Within rev-vdW-DF2, Ir(CH2CHCH2)(CH2CCH2)/IrSi(011) (b < a < c setting, Si-terminated) with 15.3 Si/nm² preadsorbed (supercell area of 1.57 nm²) (remark: the surface itself rearranges; the layer is metastable) is found to have a smallest bond length between Ir of the adsorbate and Si of the surface of 2.30 Å, a smallest bond length between C of the adsorbate and Si of the surface of 1.91 Å, a longest intra-adsorbate C-C bond length of 1.53 Å and a longest Ir-C bond length in the adsorbate of 2.16 Å.